{"formula": "HBr on the GaN(0001) surface with 3/4 ML OH and 1/4 ML H2O on the top Ga atoms", "case": "associative (non-dissociative) adsorption at 0.95 nm⁻²", "xc": "r²SCAN+rVV10", "remark": "the slab has an unscreened polarization field; the surface is metastable, as it has a lower form; at best metastable, as a reacted form is lower in r2SCAN+rVV10", "minimum H-bond length, adsorbate Br-H···O (H···acceptor distance) [angstrom]": 1.95, "largest change in Br-H bond length on adsorption [angstrom]": 0.019}
{"formula": "Mo(CO)6 adsorbed on TiN(111) with a full monolayer of O at the next N lattice sites and 1/3 ML H bonded to the O", "case": "associative (non-dissociative) adsorption at 1.08 nm⁻²", "xc": "r²SCAN+rVV10", "remark": "an idealized termination", "min. d(H···O), H-bond with surface O-H as the donor [angstrom]": 1.96}
{"formula": "N2O(ads) on a-SiO2, OH site density 4.1 /nm²", "case": "associative (non-dissociative) adsorption at 0.69 nm⁻²", "xc": "r²SCAN+rVV10", "remark": "one small patch, and a learned potential made the glass; the surface is metastable, as it has a lower form", "min. d(H···N), H-bond with surface O-H as the donor [angstrom]": 1.98, "largest change in N-O bond length on adsorption [angstrom]": -0.007, "largest change in N-N bond length on adsorption [angstrom]": -0.001}
{"formula": "RuCpEt(CO)2 adsorbed on amorphous HfO2 with 6.7 OH per nm²", "case": "associative (non-dissociative) adsorption at 0.84 nm⁻²", "xc": "r²SCAN+rVV10", "remark": "one small patch, and a learned potential made the glass", "min. d(H···O), H-bond with surface O-H as the donor [angstrom]": 2.10, "largest change in Ru-C bond length on adsorption [angstrom]": -0.014}
{"formula": "pyrrole adsorbed on amorphous Al2O3 with 7.2 OH per nm²", "case": "associative (non-dissociative) adsorption at 0.90 nm⁻²", "xc": "r²SCAN+rVV10", "remark": "one small patch, and a learned potential made the glass; the surface is metastable, as it has a lower form; a bond of the surface opens", "minimum H-bond length, adsorbate N-H···O (H···acceptor distance) [angstrom]": 1.88, "largest change in N-H bond length on adsorption [angstrom]": 0.024}
{"formula": "acetic acid adsorbed on β-Si3N4(0001) with 6.0 NH2 and 6.0 NH per nm²", "case": "coverage 0.67 per nm², intact", "xc": "r²SCAN+rVV10", "minimum H-bond length, adsorbate O-H···N (H···acceptor distance) [angstrom]": 1.57, "largest change in O-H bond length on adsorption [angstrom]": 0.079, "largest change in C-O bond length on adsorption [angstrom]": -0.035, "largest change in C-H bond length on adsorption [angstrom]": 0.009}
{"formula": "SiMe3(NMe2) adsorbed on amorphous Si2N2O with 1.7 NH2, 3.4 OH and 3.4 NH per nm²", "case": "associative (non-dissociative) adsorption at 0.85 nm⁻²", "xc": "r²SCAN+rVV10", "remark": "one small patch, and a learned potential made the glass; the surface is metastable, as it has a lower form", "min. d(H···N), H-bond with surface O-H as the donor [angstrom]": 1.78, "largest change in Si-N bond length on adsorption [angstrom]": 0.024, "largest change in C-N bond length on adsorption [angstrom]": 0.015, "largest change in Si-C bond length on adsorption [angstrom]": -0.010}
{"formula": "SiH3(NEt2) adsorbed on Si(100)-(2×1), with one OH and one H on each dimer, and every OH on the same side of the row", "case": "associative (non-dissociative) adsorption at 0.85 nm⁻²", "xc": "r²SCAN+rVV10", "min. d(H···N), H-bond with surface O-H as the donor [angstrom]": 1.72, "largest change in Si-N bond length on adsorption [angstrom]": 0.027, "largest change in C-N bond length on adsorption [angstrom]": 0.024, "largest change in Si-H bond length on adsorption [angstrom]": -0.014}